Simulation summary

Formula  System  Theory  Shortest Sn-Sn distance within the cluster [Å]  Shortest distance to a surface Ir atom [Å]  Net Bader charge on the cluster [e]  Net Hirshfeld spin moment on the cluster [μB]  Adhesion energy against the free cluster frozen in this shape (positive if bound) [eV]
a 5-atom Sn cluster on Ir(111)  lowest flat-lying form  r2SCAN+rVV10  3.20  2.64  2.76  0.0  17.52